orthorhombic Ga5PSb4(100) surface (No. 44), 8.5 Å thick layer | LDA | EA: 4.22 eV
monoclinic CsAuSe3(110) surface (No. 15), 11.0 Å thick layer | HISS | EA: 3.19 eV
trigonal GaAlSeS (No. 156), freestanding sheet, N = 2 layers | r2SCAN (remark: doubtful) | EA: 3.33 eV
PbAt2 (R-3m), sheet, 2 layers | r2SCAN+rVV10+SOC | EA: 4.27 eV
TeSe2, sulfur-for-selenium substitution in a sheet, on 1 of 24 sublattice sites | LDA | EA: 5.45 eV
rhombohedral calcium zirconate(11-20) surface (No. 161), 11.3 Å thick layer | r2SCAN | EA: 1.82 eV
monoclinic InAlS2(100) surface (No. 5), 5.0 Å thick layer | optB88-vdW | EA: 2.90 eV
PbS (P63/mmc), (11-20) surface, 4.1 Å film | HSE06 | EA: 3.11 eV [measured: PbS (Fm-3m): electron affinity 4.6 eV (300 K)]
monoclinic Si2GeN4(010) surface (No. 11), 5.9 Å thick layer | rSCAN | EA: 4.48 eV
TlCu3Se2, thin (100)-oriented layer, thickness ≈ 14 Å, S substituted for the outermost Se | PBEsol | EA: 3.81 eV
monoclinic titanium trichloride (No. 15), freestanding sheet, N = 2 layers | HSE06+D3(BJ) (remark: doubtful: this k-mesh is coarse for a metal) | EA: 4.44 eV
Pb3SnS4 (C2/m), (010) surface, 4.1 Å film | r2SCAN | EA: 3.06 eV
tetragonal Ba2TiSe4(100) surface (No. 139), 7.4 Å thick layer | optB88-vdW (remark: doubtful: the cell's symmetry or starting geometry may have kept it from a lower structure) | EA: 4.27 eV
Hf3S4Se2 (P31m), sheet, 1 layer | r2SCAN+D3(BJ) | EA: 4.96 eV
rhombohedral HfZr2S3Se3 (No. 146), freestanding sheet, N = 3 layers | r2SCAN+rVV10 (remark: doubtful) | EA: 5.29 eV
monoclinic InGa4As5(010) surface (No. 8), 6.1 Å thick layer | HSE12s | EA: 4.57 eV
orthorhombic vanadium(V) oxide(100) surface (No. 59), 7.1 Å thick layer | HISS | EA: 5.33 eV [measured: V2O5 (Pmmn): electron affinity 6.46 eV]
WSTe, sheet | r2SCAN+D3(BJ) | EA: 3.76 eV
LuYO4, (010) film, about 7 Å thick (on the ordered crystal's own axes), with La for the outermost Lu | PBEsol | EA: 1.15 eV
rhombohedral Li4SrAs2(11-20) surface (No. 166), 10.9 Å thick layer | r2SCAN | EA: 2.60 eV
pseudobrookite Sc2TiO5(001) surface, 15.0 Å thick layer | HSE03 | EA: 3.58 eV
rhombohedral Pb3SnS3Se(11-20) surface (No. 160), 4.2 Å thick layer | r2SCAN | EA: 3.09 eV
monoclinic Be2HgZnSe4(010) surface (No. 8), 3.9 Å thick layer | PBEsol | EA: 3.54 eV
VGeO4 (I41md), (110) surface, 8.9 Å film | HSE06 | EA: 5.40 eV
GaAl2Te3 (C2/m), sheet, 1 layer | HSE06+D3(BJ) | EA: 3.01 eV
Na2TiTeO6 (R-3), (11-20) surface, 8.1 Å film | HSE06 | EA: 4.12 eV
ZnAs2 (P43212), (001) surface, 9.7 Å film | HISS | EA: 3.32 eV
trigonal Ca2SnTe3(11-20) surface (No. 164), 13.4 Å thick layer | MS1 | EA: 2.96 eV
orthorhombic PtGeS(100) surface (No. 29), 5.9 Å thick layer | PBEsol | EA: 4.74 eV
monoclinic Sn2BiSbTe5(010) surface (No. 8), 9.3 Å thick layer | rSCAN | EA: 4.45 eV
trigonal RbHgTlCl6(11-20) surface (No. 149), 10.2 Å thick layer | HISS | EA: 4.81 eV
RbAgI2 (I-4m2), (100) surface, 4.5 Å film | PBEsol | EA: 2.87 eV